Simulation summary

DFT (r2SCAN) gives CoNi5Ti in I4mm a density of states within about 0.2 eV of the Fermi energy of 1.108 states/eV per atom, a spin polarization around the Fermi energy of -54.55 % and a largest local spin magnetic moment μ$_{spin}$ of 2.017 μB.
MN12-SX predicts that C6F8O4 in P-1 has a theoretical smallest direct gap of 4.607 eV.
rVV10 gives TaNbVWTe8 in Cm (+1.5% biaxial strain in the (100) plane) a V/N of 27.7 Å³ per atom.
optB88-vdW gives tetragonal AgPbSeBr in #129 a density of states within about 0.2 eV of the Fermi energy of 0.184 states/eV per atom.
DFT (r2SCAN) predicts that rhombohedral titanium manganese oxide TiMnO$_3$ in #161 (-0.8% (0001) biaxial strain) has a lattice parameter along the a axis of 5.134 Å, a unit-cell parameter c of 13.91 Å, a density of 4.730 g/cc, an average nearest-neighbour interatomic distance of 1.911 Å, a d$_{min}$(Mn–first shell) of 2.081 Å and a longest center-to-vertex distance in the Mn coordination polyhedron of 2.233 Å. In experiments on unstrained TiMnO3 (II, R3c), a = 5.205, c = 13.699 Å (298 K). In experiments on unstrained TiMnO3 (LiNbO3 structure (TiMnO3-II), R3c), the density is 4.68 g/cm³.
SevenNet-0 (machine-learned potential) predicts that tetragonal ZrSnSe$_2$S$_2$ in #81 (+2.4% (110) biaxial strain) has an E(ε) − E(0) of 2.046 meV atom⁻¹ and an avg. in-plane stress (+ = tension) of 0.418 GPa.
MACE-MPA-0 (machine-learned potential) gives cubic NbCu$_3$ intermetallic in #221 (with the lattice vectors of NbRu$_3$) a K$_0$ of 106 GPa.
MVS predicts that trigonal Hf$_4$MoS$_8$Te$_2$ in #156 has a density of states within about 0.4 eV of the Fermi energy of 0.325 states/eV per atom.